Computed values

tetragonal CoPtAl₂ [P4/mmm] by r2SCAN meta-GGA => density of states N(E) averaged over approximately EF ± 0.4 eV 0.280 states/eV per atom, spin polarisation near the Fermi level 19.67 %, max. atomic spin moment ms 1.043 μB